Within DFT-HSE06, Ag₂BeGeS₄ [I4̄, No. 82] is found to have a calculated direct band gap of 2.69 eV.